Simulation summary

Crystal	Symmetry	Case	Method	Remark	Result
amorphous In-Ga-Zn-O (In:Ga:Zn = 1:2:1)	-	O atom (bonded to 2 In and 2 Ga; 2.84 Å from the defect) at an O vacancy holding one H (charge +1; as H on metal; the missing O was bonded to 1 In and 2 Ga; nearest metals Ga at 1.9 Å, In at 2.1 Å, Ga at 2.4 Å, Zn at 2.8 Å and In at 3.6 Å)	HSE06 on r²SCAN geometries	such values missed their lab check; a learned potential made the glass	¹⁷O quadrupolar coupling constant C_Q -2.43 MHz
CH3CHCHC(CH3)O(a) → CH3CCHC(CH3)O(a) + H(a) on the Al-terminated (10-11) face of Ni2Al3	-	-	harmonic transition-state theory on r²SCAN+rVV10//rev-vdW-DF2	the same calculation in rev-vdW-DF2 missed its lab check on barriers	log10(kf/s⁻¹) at 200 °C -2.7; log10(kf/s⁻¹) at 300 °C 0.0; log10(kf/s⁻¹) at 400 °C 1.9; common logarithm of the rate constant of the back reaction in s⁻¹ per site, at 300 °C and unit coverages 2.3; log10 of the reactive sticking coefficient at 300 °C 0.0
α-Al2O3	R-3c	Ga on Al's site next to a vacancy of O, charge -1, spin 1/2, about C1 symmetry, nucleus: O with 4 Al at 1.85 to 2.01 Å, 2.95 Å from the atom with the most spin	r²SCAN on HSE06 geometries	-	e²qQ/h for ¹⁷O 2.34 MHz; spin density integrated over the atom's Voronoi cell 0.031 electrons
lone Ta ad-atom on Mo(100)	-	-	transition-state theory on r²SCAN+rVV10 with PBEsol's prefactor	this method missed its lab check on barriers; the slab's magnetism may be an artefact	hopping rate per path in the easiest direction at 25 °C 1.4e-08 s⁻¹; hopping rate per path in the easiest direction at 100 °C 0.00016 s⁻¹; hopping rate per path in the easiest direction at 250 °C 7.4 s⁻¹; hopping rate per path in the easiest direction at 400 °C 2800 s⁻¹
EtSH adsorbed on GaN(0001), with H on three in four of the top Ga atoms	-	adsorbed as the whole molecule, 0.95 per square nanometre	RPBE-D3//r²SCAN+rVV10	not checked against measurements; the slab has an unscreened polarization field	electronic adsorption energy ΔE_ads, exothermic negative -1.29 eV
amorphous HfO2 with 6.7 F atoms/nm²	-	surface Hf atom (bonded to 3 O, 4 F and H; 2.7 Å below the adsorbate-free surface's top heavy atom) beside intact adsorbed Si2H6, surface concentration Γ = 0.84 nm⁻²	HSE06 ΔSCF on r²SCAN+rVV10 geometries	its lab check passed, but had no case like this; one small patch, and a learned potential made the glass; the surface is metastable, as it has a lower form; less sure for a transition metal in a compound	ΔBE(Hf 4f7/2) vs. the substrate peak 0.90 eV
w-aluminum nitride	-	defect pair of Ti on the Al site and the H interstitial, charge -1, Cs symmetry, local vibrational mode: the 3rd highest of 3	r2SCAN meta-GGA	-	harmonic frequency shift on replacing the defect's hydrogen with deuterium -322.0 cm^-1; harmonic isotopic frequency ratio ω_H/ωD (D substituted for the H atom of the defect) 1.352
Ir	Fm-3m	randomly placed Rh atoms on Ir sites, 5.8 per 100 lattice sites	r²SCAN on PBEsol geometries	-	approximate relative contribution of iridium to the PDOS at EF 93 %; approximate relative contribution of rhodium to the PDOS at EF 7 %
molybdenum disilicide	I4/mmm	Re on the Si site, Δμi ≤ 0 and vacancy E_f ≥ 0 as the only bounds on the rich limits, no limits from other compounds	optB86b-vdW on r²SCAN geometries	not checked against measurements; may not be converged with the cell's size	solution energy of Re under Mo-rich conditions, relative to bulk Re 3.28 eV; solution energy of Re under Si-rich conditions, relative to bulk Re 3.97 eV
beta-Ga2O3	C2/m	Se on O's site, charge +2, on the O site with 3 Ga at 1.84 to 1.94 Å, atom: Ga with 3 O at 1.80 to 1.84 Å and 1 Se at 2.35 Å, 2.4 Å from the defect	HSE06 ΔSCF on r²SCAN geometries	such values missed their lab check, which had only other elements	Ga 2p core-level shift relative to the same site in the perfect crystal 0.99 eV; Ga 2p core-level binding energy shift relative to the average over Ga sites in the perfect crystal 1.03 eV
non-crystalline Al2O3 layer over a non-crystalline InGaZnO4 underlayer	-	O atom (bonded to 3 Al at 1.77 to 1.87 Å; 4.3 Å from the defect's centre; 4.6 Å into the amorphous Al2O3 from the interface) at an O vacancy (charge 0; 0.4 Å into the amorphous Al2O3 from the interface) in a stack	HSE06 ΔSCF	atoms' shifts narrowly missed their lab check; one small model of the interface; includes a wider rearrangement of the stack	O 1s BE shift (reference: mean peak position inside the amorphous Al2O3, defect absent) -0.79 eV
reaction Ru(cymene)(tmm)* → Ru(cyclo[C(C(CH3)2)CHCHC(CH3)CHCH])(tmm)* + H* on Ru(0001) precovered with 7.5 NH per nm²	-	1.59 nm² cell, cymene: p-cymene, tmm: trimethylenemethane	r²SCAN+rVV10//rev-vdW-DF2	the same calculation in rev-vdW-DF2 missed its lab check on clean surfaces' barriers; the layer has a lower arrangement that the search missed; it binds differently on the clean surface	change in transition-state energy from the clean surface, with both energies relative to the gas 1.61 eV
gas-phase dissociative ionization e⁻ + Fe(dmbd) → Fe⁺ + dmbd + 2 e⁻	-	dmbd: 2,3-dimethylbutadiene	CCSD(T)//ωB97X-D3(BJ)	not checked against measurements; a ground state's spin is unsure	thermodynamic threshold (T = 0 K) 8.78 eV
otherwise clean GaAs(110) surface	-	reaction C(CH3)3* → H* + CH2C(CH3)2(g) (β-hydride elimination; the group's β H atom goes to the Ga atom that bore the alkyl) at two bonded surface atoms (Ga-C(CH3)3 and bare As), slab model with a 1.35 nm² lateral cell	rev-vdW-DF2//r²SCAN+rVV10	not checked against measurements; the surface rearranged as it relaxed	ΔE_rxn (separated products) 1.00 eV; surface reaction energy excluding product desorption 0.69 eV; desorption energy of the gas-phase product 0.31 eV
amorphous ternary oxide containing indium and zinc in a mole ratio of 1 to 5	-	Zn atom (bonded to 4 O; 3.25 Å from the defect) at an O vacancy (charge +2; the missing O was bonded to 1 In and 3 Zn; nearest metals Zn at 1.7 Å, Zn at 1.9 Å, Zn at 2.5 Å, In at 2.7 Å and Zn at 3.3 Å)	LAK on r²SCAN geometries	such values missed their lab check; a learned potential made the glass; includes a lasting rearrangement of the glass	C_Q(⁶⁷Zn) 14.9 MHz
Y in place of Hf at the 180° domain wall on (010) in polar orthorhombic (Pca21) HfO2	-	with the tetragonal pattern kept and the polar layers in register, at -2% biaxial strain across the polar axis, charge -1, defect at (0, 0, 0) of the non-polar parent's cell, one defect per 52 Å² of wall, wall moving with oxygen staying in its cation tetrahedron	r²SCAN+rVV10	not checked against measurements; uncorrected for its images' field, which can attract the wall	overall activation energy for the domain wall to cross the defect, easier direction 0.464 eV; Ea for domain-wall motion past the defect (overall, hard direction) 0.659 eV
alpha-AlF3 (01-12), 6-fold coordinated site	-	reaction AlH* + F* + SiH4(g) → AlH2* + SiH3F(g) at a top Al atom (originally bonded to 6 F), periodic surface cell, 1.92 nm² in area	rev-vdW-DF2//r²SCAN+rVV10	not checked against measurements	reaction energy of ligand uptake 1.03 eV
niobium nitride	P-6m2	vacancy-mediated Au diffusion, Nb-site substitutional–vacancy pair, vacancy also on the Nb site	r2SCAN meta-GGA	not checked against measurements	Eb(solute–vacancy), with Eb > 0 for attraction 0.41 eV
bixbyite indium(III) oxide	-	defect pair of Al on the In site and Mo on the In site, charge +2, spin 1/2, on the In site with 6 O at a mean 2.18 Å and the In site with 6 O at a mean 2.19 Å, about C1 symmetry, nucleus: O with 1 Mo at 1.94 Å and 3 In at 2.28 to 2.38 Å, 1.94 Å from the atom with the most spin	DD-PBE0 on HSE06 geometries	-	a_iso(¹⁷O) -1.77 MHz; A_dip(¹⁷O) (A∥ = A_iso + 2A_dip) -7.58 MHz; e²qQ/h for ¹⁷O 2.41 MHz; spin density integrated over the atom's Voronoi cell 0.048 electrons
first intermediate in the aqueous oxidation of the Ge-Si bond of Ge(OH)2F-SiH3 (a cluster model of SiGe) by peracetic acid	-	3 further explicit waters, etchant at 1 mol/L, multistep oxidation; at this point: adduct	ωB97M-V/SMD//B3LYP-D4	-	Ge-Si WBO (bond to leaving group) 0.90; central Ge atomic charge (IAO) 1.33 e; IAO partial charge of the leaving silicon atom 0.42 e
surface reaction HCHO_ads → CH2_ads + O_ads on Rh(111) with 9.9 × 10¹⁴ cm⁻² of preadsorbed CO	-	slab area 1.01 × 10⁻¹⁴ cm² per cell	harmonic transition-state theory on RPBE//rev-vdW-DF2	-	common logarithm of the rate constant of the back reaction in s⁻¹ per site, at 300 °C and unit coverages 2.0; log10 of the reactive uptake coefficient at 300 °C, excluding site blocking by the layer -22.6
β-Si3N4(0001) with 6.0 NH2 and 6.0 NH per nm², after 6.0 exchanges per nm² of NH2 for Cl	-	one impact of a neutral 25 eV Ar atom, incident along the normal, on a line that passes 0.08 Å from H 0.7 Å above the top and 0.49 Å from N 0.1 Å below the top, slab at 0 K, depths below the host's highest atom, negative above it	r²SCAN molecular dynamics	one trajectory, not a mean	projectile–nearest-atom separation at 35.9 fs 1.85 Å; projectile–nearest-atom separation at 44.3 fs 2.14 Å; projectile–nearest-atom separation at 87.8 fs 2.46 Å; projectile–nearest-atom separation at 123.7 fs 2.32 Å; projectile–nearest-atom separation at 169.5 fs 2.96 Å; projectile–nearest-atom separation at 199.6 fs 3.78 Å
amorphous ternary oxide containing indium and gallium in a mole ratio of 1 to 1	-	In atom (bonded to 5 O; 3.31 Å from the defect) at an O vacancy holding two H (charge +2; as one H on metal and a hydroxyl; the missing O was bonded to 2 In and 2 Ga; nearest metals Ga at 2.0 Å, In at 2.3 Å, Ga at 2.3 Å, In at 3.0 Å and In at 3.3 Å)	r2SCAN meta-GGA	such values missed their lab check, which had only other elements; a learned potential made the glass	¹¹⁵In nuclear quadrupole coupling constant (C_Q) -141 MHz; asymmetry ηQ of the quadrupole coupling tensor 0.57
germanium-I	-	defect pair of Ga on a lattice site and the F interstitial, most stable configuration of each charge state	HSE06 hybrid DFT	-	ΔEf (q = 0) at a hydrostatic volume change ΔV/V0 = -1.5% 121 meV; ΔEf (q = 0) at a hydrostatic volume change ΔV/V0 = +1.5% -119 meV; ΔEf at -2% biaxial strain in the (001) plane, lowest-energy defect orientation, q = 0 204 meV; formation enthalpy change of the defect in charge state 0 with uniaxial loading along [110] to -1% strain, preferred orientation 19 meV
a-SiO2 with 4.1 F atoms/nm²	-	etch step (*O)2SiF2 + HCl(g) → (*O)SiClF2 + *OH (HCl breaking the Si-O back bond; once the site has reacted with 1 HF), Si site with initial bond lengths Si-F 1.56, 1.57 Å and Si-O 1.60, 1.60 Å, breaking the 1.60 Å bond, 1.45 nm² cell	HSE06-D3(BJ)//r²SCAN+rVV10 with a ωB97M-V cluster correction	r2SCAN+rVV10 missed its lab check on barriers; one patch of a glass that a learned potential made; one site of one small amorphous model; the surface is metastable, as it has a lower form	activation energy Ea with respect to the adsorbed reactant state 1.45 eV; ETS (relative to separated reactants) 1.19 eV; reverse activation barrier 1.01 eV; overall activation barrier ΔE‡ (largest uphill difference between any state and a subsequent one) 1.45 eV
the sublimation 1/2 Al2(C6H15OSi)4H2(s) → AlC12H31O2Si2(g) (C6H15OSi has SMILES CC(C)(C)[Si](C)(C)[O-])	-	molecular crystal, space group Pbcn, 4 formula units per primitive cell	r²SCAN-D4//rev-vdW-DF2	the same calculation in rev-vdW-DF2 missed its lab check on differences between like compounds	static-lattice sublimation energy 206.3 kJ mol⁻¹; heat of sublimation at 298 K (approximated as static energy − 2RT) 201.3 kJ mol⁻¹
an extra O atom in amorphous VN	-	begun with parallel moments, in one cell, at the highest saddle of the easiest endless path, with nearby atoms V 1.85, V 1.94, V 1.98, V 2.13, V 2.17 Å away, without zero-point energy	r²SCAN on rescaled PBEsol geometries	not checked against measurements; this functional tends to overestimate metals' moments; for H in metallic glasses such barriers are mostly above the measured ones; a learned potential made the glass	per-atom activation energy of the permeation coefficient with spin-triplet O2 gas as the reference -0.18 eV
one oxygen atom introduced into the amorphous Ru50Ti50 structure	-	in one cell, at the highest saddle of the easiest endless path, with nearby atoms Ti 2.01, Ti 2.05, Ru 2.08, Ti 2.13, Ru 2.31 Å away, without zero-point energy	RPBE on rescaled r²SCAN geometries	not checked against measurements; for H in metallic glasses such barriers are mostly above the measured ones; a learned potential made the glass	per-atom activation energy of the permeation coefficient with spin-triplet O2 gas as the reference -1.87 eV; diffusion activation energy 2.01 eV
Si(001)-2×1 surface without adsorbates	-	band of the scissor of GeH2 bonded to Ge (mixed with the scissor of GeH2 bonded to two Ge; one mode per cell) at the reacting site after the step Ge2H6(g) → Ge2H5* + H* (at neighbouring atoms of two dimers in one row (bare Si and bare Ge)), computational cell 2.4 nm² in area	DFT (PBEsol)	the product may have lower forms	harm. freq. 793 cm^-1
Ti2AlN	P63/mmc	Fe migration by the vacancy mechanism, on Al's site, paired with a vacancy of Al	optB86b-vdW on r²SCAN geometries	not checked against measurements; activation energies built on it missed their lab check	migration energy in the (001) plane 0.77 eV; highest saddle-point energy for solute jumps, relative to the most stable solute–vacancy pair 0.66 eV
F-43m InSb containing 4.5×10²⁰ cm⁻³ of Si_In defects (3.12% of In sites)	-	periodically repeated neutral impurity, at the pure host's r2SCAN+rVV10 lattice constants, SOC not included	LAK on r²SCAN geometries	not checked against measurements	band velocity renormalization v/v_undoped at the Fermi surface (corrected for Brillouin-zone folding) 1; spectral weight of the band crossing EF after unfolding 94 %; projection of the band onto Si atoms at the Fermi surface 6.4 %; fraction of the band on the replaced host atom prior to doping, at the Fermi surface 1.6 %
bare Ti(0001)	-	ordered monolayer of the phosphonic acid C12H27O3P (R-PO(OH)2 → RPO3H* + ½ H2, R = dodecyl), 3.37 molecules per nm², 1 per cell	rev-vdW-DF2	this kind of calculation missed its lab check; r2SCAN+rVV10's magnetism here may be an artefact; such changes were mostly too negative; without spin, though the layer may be magnetic	Φ_coated − Φ_uncoated -1.87 eV